Crystal; Case; Theory; Remark; Result
interfacial bismuth impurity on silicon lattice sites, MoSi2(110) on Si(001); 1.12×10¹⁴ cm⁻²; DFT-r2SCAN; "a nearly equal site gives another shift; an idealized interface; this method failed its lab check"; "Schottky barrier height for electrons, φBn 0.52 eV; Schottky barrier height for holes 0.26 eV"
ErBi on Si(001); -; r²SCAN with HSE06 band edges; "this method failed its lab check; 4f levels left out"; "barrier height ΦBn 0.39 eV; barrier height ΦBp 0.73 eV"
V2Ga5/Ga2AsP(001) interface; -; r²SCAN with HSE06 band edges; this method failed its lab check; "barrier height ΦBn 1.01 eV; barrier height ΦBp 0.80 eV"
ScAs(100)/RbAlF4(001) Schottky contact; -; r²SCAN+rVV10 with HSE06 band edges; this method failed a lab check: a barrier's change between two metals on one substrate; "barrier height ΦBn 6.33 eV; barrier height ΦBp 3.33 eV"
P63/mmc Zr(0001) on P-3m1 Ba5Nb4O15(0001); -; r²SCAN+rVV10 with HSE06 band edges; this method failed a lab check: a barrier's change between two metals on one substrate; "barrier height ΦBn 0.48 eV; barrier height ΦBp 3.62 eV"
HfRu(111)/Sb2Se3(100) Schottky contact; -; r²SCAN+rVV10 with HSE06 band edges; this method failed a lab check: a barrier's change between two metals on one substrate; "barrier height ΦBn 1.08 eV; barrier height ΦBp 0.26 eV"
WC/H-terminated diamond(110) interface; -; r²SCAN with HSE06 band edges; this method failed its lab check; "barrier height ΦBn 4.85 eV; barrier height ΦBp 0.45 eV"
Ta2B(101)/TiO2(100) (P4_2/mnm) Schottky contact; -; r²SCAN+rVV10 with HSE06 band edges; this method failed a lab check: a barrier's change between two metals on one substrate; "barrier height ΦBn 0.45 eV; barrier height ΦBp 2.92 eV"
InP3/Ge(100) interface; -; r²SCAN with HSE06 band edges; this method failed its lab check; "barrier height ΦBn 0.40 eV; barrier height ΦBp 0.25 eV"
amorphous HfxZr1−xO2 (x = 0.9) on 4H-SiC; -; r²SCAN with hybrid band edges; "a learned potential made the glass; this method failed a lab check: barrier for electrons"; conduction-band offset ΔEc (Hf0.9Zr0.1O2 relative to 4H-SiC) 0.935 eV
amorphous AlN on 1L-MoS2; -; r²SCAN with hybrid band edges; "a learned potential made the glass; this method failed its lab check"; "conduction-band offset ΔEc (AlN relative to MoS2) 1.31 eV; valence-band offset ΔEv (hole barrier) 0.24 eV"
HfC/β-Ga2O3(100) interface; -; r²SCAN with HSE06 band edges; this method failed its lab check; "barrier height ΦBn -0.03 eV; barrier height ΦBp 4.21 eV"